First-principles data

the gas-phase dissociation SnMeI⁻ → SnI⁻ + CH3 was studied in ωB97M-V//ωB97X-D3(BJ) (remark: not checked against measurements), where its ΔE of dissociation at 0 K equals 2.21 eV.